We ran PET-OMat-S (machine-learned potential) on ZnHfN2 (R-3m) and found that its c<sub>44</sub> is 19.04 GPa and its ν<sub>VRH</sub> is 0.336.
We ran PET-MAD-S 1.6 (machine-learned potential) on Li<sub>2</sub>InAlS<sub>4</sub> (I-42m) and found that its c<sub>44</sub> is 25.35 GPa, its highest zone-center phonon frequency of the computed cell is 453.5 cm-1, its ν<sub>VRH</sub> is 0.297, its polycrystalline P-wave velocity is 5.208 km/s, its speed of sound (shear waves, polycrystal) is 2.799 km/s and its Debye temperature from elastic constants is 336.8 K.
When Mg2CdZnS4 (I-42m) is calculated with DFT (PBEsol), the c<sub>44</sub> is 30.02 GPa, the highest zone-center phonon frequency of the computed cell is 346.5 cm-1, the ν<sub>VRH</sub> is 0.351, the polycrystalline P-wave velocity is 5.234 km/s, the speed of sound (shear waves, polycrystal) is 2.509 km/s and the Debye temperature from elastic constants is 299.0 K.
When CaInLaGa (F-43m) is calculated with DFT (PBEsol), the c<sub>44</sub> is 40.57 GPa, the ħω_p (directional average) is 4.603 eV, the direction-averaged ρλ is 13.03 10⁻¹⁶ Ω m², the ν<sub>VRH</sub> is 0.269, the polycrystalline P-wave velocity is 3.842 km/s and the speed of sound (shear waves, polycrystal) is 2.160 km/s.
When Ni2CuAl4 (I4/mmm) is calculated with SevenNet-l3i5 (machine-learned potential), the c<sub>44</sub> is 70.35 GPa, the ν<sub>VRH</sub> is 0.348, the polycrystalline P-wave velocity is 6.436 km/s, the speed of sound (shear waves, polycrystal) is 3.104 km/s and the Debye temperature from elastic constants is 434.6 K.
When Sr<sub>2</sub>Au<sub>3</sub>Ge (R-3m) is calculated with MACE-MPA-0 (machine-learned potential), the c<sub>44</sub> is 11.85 GPa, the ν<sub>VRH</sub> is 0.362, the polycrystalline P-wave velocity is 2.652 km/s, the speed of sound (shear waves, polycrystal) is 1.232 km/s and the Debye temperature from elastic constants is 144.4 K.
When Ag4Sn (I4/m) is calculated with MACE-MPA-0 (machine-learned potential), the c<sub>44</sub> is 27.49 GPa, the ν<sub>VRH</sub> is 0.379, the polycrystalline P-wave velocity is 3.121 km/s, the speed of sound (shear waves, polycrystal) is 1.379 km/s and the Debye temperature from elastic constants is 173.2 K.
When Br2 I1 Li1 (P63/mmc) is calculated with BEEF-vdW, the c<sub>44</sub> is -0.02 GPa.
When Mg<sub>2</sub>Cd<sub>2</sub>S<sub>3</sub>Se (R3m) is calculated with PET-OMat-S (machine-learned potential), the c<sub>44</sub> is 15.10 GPa, the ν<sub>VRH</sub> is 0.346, the polycrystalline P-wave velocity is 4.511 km/s, the speed of sound (shear waves, polycrystal) is 2.188 km/s and the Debye temperature from elastic constants is 248.8 K.
When BaFeAsO<sub>6</sub> (P312) is calculated with MACE-MPA-0 (machine-learned potential) (remark: not the ground state), the c<sub>44</sub> is 32.26 GPa, the ν<sub>VRH</sub> is 0.300, the polycrystalline P-wave velocity is 5.106 km/s, the speed of sound (shear waves, polycrystal) is 2.727 km/s and the Debye temperature from elastic constants is 371.8 K.
When HfTeH2 (R3m) is calculated with DFT (LDA), the c<sub>44</sub> is 49.57 GPa, the ν<sub>VRH</sub> is 0.228, the polycrystalline P-wave velocity is 4.522 km/s, the speed of sound (shear waves, polycrystal) is 2.686 km/s and the Debye temperature from elastic constants is 376.9 K.
When Pd<sub>5</sub>AgS (P4/mmm) is calculated with PET-OMat-S (machine-learned potential), the c<sub>44</sub> is 28.78 GPa, the ν<sub>VRH</sub> is 0.379, the polycrystalline P-wave velocity is 4.309 km/s, the speed of sound (shear waves, polycrystal) is 1.904 km/s and the Debye temperature from elastic constants is 254.8 K.
We ran MACE-MPA-0+D3(BJ) (machine-learned potential) on BaVZnF6 (P312) and found that its c<sub>44</sub> is 28.79 GPa, its ν<sub>VRH</sub> is 0.361, its polycrystalline P-wave velocity is 4.516 km/s, its speed of sound (shear waves, polycrystal) is 2.104 km/s and its Debye temperature from elastic constants is 278.6 K.
We ran MACE-MPA-0 (machine-learned potential) on SrYNO (P4/mmm) and found that its c<sub>44</sub> is 76.86 GPa, its ν<sub>VRH</sub> is 0.199, its polycrystalline P-wave velocity is 6.446 km/s, its speed of sound (shear waves, polycrystal) is 3.951 km/s and its Debye temperature from elastic constants is 513.8 K.
When K<sub>4</sub>InBr<sub>5</sub> (I4/m) is calculated with PET-MAD-S 1.6+D3(BJ) (machine-learned potential), the c<sub>44</sub> is 4.51 GPa, the ν<sub>VRH</sub> is 0.294, the polycrystalline P-wave velocity is 3.009 km/s, the speed of sound (shear waves, polycrystal) is 1.626 km/s and the Debye temperature from elastic constants is 164.7 K.
When W<sub>2</sub>NbAl (P4<sub>2</sub>/mmc) is calculated with DFT (PBEsol), the c<sub>44</sub> is 107.2 GPa, the ν<sub>VRH</sub> is 0.269, the polycrystalline P-wave velocity is 5.634 km/s, the speed of sound (shear waves, polycrystal) is 3.165 km/s and the Debye temperature from elastic constants is 418.8 K.